According to ωB97M-V//ωB97X-D3(BJ), gaseous Y(OH)(OiPr)2 (name: hydroxodiisopropoxoyttrium) has an energy of the optimised cation relative to the vertically ionised molecule of -0.74 eV and a ΔE for anion relaxation from the neutral equilibrium structure of -0.19 eV.
At the ωB97M-V//ωB97X-D3(BJ) level, gaseous MnCp(CO)2(PH3) (name: dicarbonyl(cyclopentadienyl)(phosphine)manganese) shows an energy of the optimised cation relative to the vertically ionised molecule of -0.41 eV.
At the ωB97M-V//ωB97X-D3(BJ) level, gaseous NbF4(NEtMe) (name: (ethylmethylamido)tetrafluoroniobium) (remark: the ion is at best metastable) shows an energy of the optimised cation relative to the vertically ionised molecule of -1.18 eV.
According to ωB97M-V//ωB97X-D3(BJ), gaseous S(NHMe)(NEtMe) (name: (ethylmethylamido)(methylamido)sulfur) has an energy of the optimised cation relative to the vertically ionised molecule of -1.13 eV.